First-principles data

RaFe₂(PO₄)₂ [#14]
functional: r2SCAN+U
E_f(V_O) at the surface: 4.30 eV

Ca₂V₃O₈ [#12], element: O, u: V 2
functional: r2SCAN+U with 2 eV on V
E_f(V_O) at the surface: 3.16 eV

iron tetrapolyvanadate [#14]
functional: r2SCAN+U
E_f(V_O) at the surface: 2.33 eV

carlfriesite (CaTe₃O₈)
functional: r2SCAN
E_f(V_O) at the surface: 1.34 eV

CaZrV2O8 [I-4], element: O
functional: r2SCAN
E_f(V_O) at the surface: 2.99 eV

CaV₄O₉ [#85]
functional: r2SCAN
E_f(V_O) at the surface: 5.16 eV

manganese sulfate [#63]
functional: r2SCAN+U
E_f(V_O) at the surface: 2.38 eV

ordered Hf₀.₅Zr₀.₅O₂ [#14]
functional: r2SCAN
E_f(V_O) at the surface: 6.18 eV

chrysoberyl (beryllium aluminate)
functional: r2SCAN
E_f(V_O) at the surface: 5.27 eV

TiV₂O₇ [#205]
functional: r2SCAN+U
E_f(V_O) at the surface: 3.16 eV

PbTi₂O₆ [#12]
functional: r2SCAN
E_f(V_O) at the surface: 0.18 eV

Bi₂NiO₆ [#136], element: O, u: Ni 7
functional: r2SCAN+U with 7 eV on Ni
E_f(V_O) at the surface: -0.37 eV

calcite-type vanadium borate, element: O, u: V 3
functional: r2SCAN+U with 3 eV on V
E_f(V_O) at the surface: 4.04 eV

zircon-type yttrium orthovanadate
functional: r2SCAN
E_f(V_O) at the surface: 4.99 eV

CaV4O8 [Cm]
functional: r2SCAN+U
E_f(V_O) at the surface: 3.80 eV

SrSiTeO₆ [#149]
functional: r2SCAN
E_f(V_O) at the surface: 0.66 eV